First-principles data

- H_i in a-In-Mg-Zn-O (In:Mg:Zn = 3:1:2), averaged across sites: DD-PBE0 (remark: a learned potential made the glass; not checked against measurements; some of its traps are shallow in r2SCAN, and may ionise in a larger cell) E_rel of OH next to two trapped electrons (charge -1, hydride taken as zero) -0.51 eV